DFT results

formula	space group	functional	remark	result
C<sub>10</sub>H<sub>4</sub>ClNO<sub>2</sub>S<sub>2</sub>	#62	r²SCAN	-	r2SCAN band gap without spin-orbit coupling 1.16 eV
Ba<sub>5</sub>Bi<sub>2</sub>Ir	#62	r²SCAN+rVV10	-	5d-projected local density of states at the Fermi level per eV per barium atom 0.21; 5d-projected local density of states at the Fermi level per eV per iridium atom 0.066; 6s-projected local density of states at the Fermi level per eV per bismuth atom 0.001; 6p-projected local density of states at the Fermi level per eV per bismuth atom 0.041
Br<sub>4</sub>Y	#12	r²SCAN+rVV10 shifted to the HSE06 gap	-	refractive index at 589 nm at 36° to the c axis 1.73; refractive index for 589 nm light polarised parallel to the b-axis 1.74; refractive index n at 27° from [100] (λ = 589 nm) 1.90
CdCs<sub>4</sub>O<sub>12</sub>U<sub>3</sub>	#229	r²SCAN	-	energy above the hull (EAH) 30 meV per atom; atomization energy per atom 5.47 eV per atom; density ρ 7.59 g cm⁻³; formation energy with SOC -2.792 eV per atom
AgBr<sub>6</sub>PtRb	#149	r²SCAN+rVV10	-	mean atomic volume 34.0 A^3/atom
Cs<sub>2</sub>IN<sub>3</sub>	#127	r²SCAN+rVV10	-	m<sub>h</sub>* (ab plane) 3.5 m_e; m<sub>h</sub>* along c 19 m_e
AgCu<sub>4</sub>Mg	#216	r²SCAN	metallic, and in good metals electrons carry most of the heat	ratio of bulk to shear moduli (K/G) 2.56; longitudinal sound velocity 4.81 km/s; transverse sound velocity 2.44 km/s; mean sound speed 2.73 km/s; characteristic Debye temperature Θ 340 K; minimum phonon thermal conductivity 0.94 W/mK
I<sub>4</sub>InK<sub>3</sub>	#65	r²SCAN+rVV10 shifted to the HSE06 gap	-	refractive index in the long-wavelength limit 1.91; electronic part of the relative permittivity (ε<sub>el</sub>) 3.66; refractive index at 589 nm 1.99; optical anisotropy Δn in the long-wavelength limit 0.001; Δn at 589 nm 0.001; V-number 15
Bi<sub>2</sub>La<sub>2</sub>O<sub>7</sub>	#4	HSE	-	calculated band gap 1.44 eV
AlFe<sub>6</sub>Sc<sub>12</sub>	#204	r²SCAN	-	Sc local moment -0.18 Bohr magnetons; Fe local moment 2.10 Bohr magnetons
Bi2ZnTiO6	I4mm	r²SCAN	-	effective mass of electrons 0.36 m_e
AgCa<sub>5</sub>Zn<sub>2</sub>	#140	r²SCAN	-	incompressibility 30 GPa
C<sub>18</sub>H<sub>14</sub>N<sub>2</sub>O<sub>6</sub>	#2	r²SCAN+rVV10	-	calculated band gap 1.43 eV
Al<sub>3</sub>Pt	#63	r²SCAN	-	absorptive part of the interband relative permittivity at 0.5 eV 29; absorptive part of the interband relative permittivity at 0.75 eV 34; absorptive part of the interband relative permittivity at 1 eV 26; absorptive part of the interband relative permittivity at 1.25 eV 30; absorptive part of the interband relative permittivity at 1.5 eV 35; absorptive part of the interband relative permittivity at 2 eV 23
C<sub>5</sub>H<sub>4</sub>N<sub>2</sub>O<sub>7</sub>U	#14	r²SCAN+rVV10	-	shear modulus G 14.5 GPa; Young's modulus 38.0 GPa; Poisson's ratio σ 0.31; density ρ 3.67 g cm⁻³; inverse volume compressibility 25.7 GPa; universal anisotropy 6.6
IrLa<sub>2</sub>Ni	#38	r²SCAN	-	plasma frequency 4.45 eV; rms Fermi velocity ⟨v_F²⟩^(1/2) 5.50 ×10⁵ m/s; product of electrical resistivity ρ and carrier mean free path λ 14.1 ×10⁻¹⁶ Ω m²; smallest principal plasma frequency 3.73 eV; largest intraband plasma frequency 4.92 eV; resistivity–mean free path product along the best axis 11.8 ×10⁻¹⁶ Ω m²
Ba<sub>2</sub>Ga<sub>3</sub>Sr<sub>2</sub>	#12	r²SCAN	-	Sr quadrupolar coupling constant C<sub>Q</sub> (absolute value) 14.5 MHz; max. NQR freq. (Sr) 2.28 MHz
Bi<sub>8</sub>I<sub>3</sub>Pt<sub>5</sub>	#12	r²SCAN+rVV10	-	5d-projected local density of states at the Fermi level per eV per platinum atom 0.14; 6s-projected local density of states at the Fermi level per eV per bismuth atom 0.009; 6p-projected local density of states at the Fermi level per eV per bismuth atom 0.28; 5p-projected local density of states at the Fermi level per eV per iodine atom 0.23
Ce<sub>3</sub>Cs<sub>3</sub>Te<sub>8</sub>Th	#166	r²SCAN+rVV10	-	Ce local moment 1.04 Bohr magnetons
As<sub>2</sub>Fr	#12	r²SCAN+rVV10	-	energy spacing of the two uppermost valence bands 0.78 eV
C<sub>13</sub>H<sub>14</sub>ClN<sub>3</sub>O<sub>3</sub>	#2	r²SCAN+rVV10	-	DOS effective mass m<sub>d</sub>* of the conduction band 15 m_e; effective conduction band density of states (300 K) 1.4e+21 cm^-3; energy of the next conduction band above the lowest one 0.00 eV; hole effective mass m<sub>p</sub>* 31 m_e; hole density-of-states effective mass 15 m_e; hole effective density of states (Nv) at 300 K 1.4e+21 cm^-3
MgNaO<sub>6</sub>WY	#4	r²SCAN shifted to the HSE06 gap	-	refractive index in the long-wavelength limit 2.01; electronic part of the relative permittivity (ε<sub>el</sub>) 4.05; refractive index at 589 nm 2.06; optical anisotropy Δn in the long-wavelength limit 0.051; Δn at 589 nm 0.059; V-number 30
NaSb(PO4)2	C2/m	r²SCAN	-	energy spacing of the two uppermost valence bands 0.46 eV
Mn<sub>2</sub>Nb Laves phase	-	r²SCAN	-	volume dependence of the magnetic moment, ∂ln m/∂ln V 1.58; inverse volume compressibility 113 GPa